According to r2SCAN+rVV10, the etch step *Sr + *OH + HF(g) + NH3(g) → *Sr-F + H2O(g) + NH3(g) (HF turning OH into H2O, with NH3 as the proton's relay, with its F going to Sr) on hydroxylated tetragonal SrTiO3(001), SrO-ended, with 3.3 OH that bridge two Sr and 3.3 lattice OH per nm² (A = 1.21 nm² per surface cell) (remark: the saddle covers only a later part of the step; the saddle may be that of another motion; the surface is metastable, as it has a lower form) has an O-Sr distance at the transition state, a bond that the reaction breaks, longer of two of 4.24 Å and a lower bound on the imaginary frequency of the transition state of 60 cm⁻¹.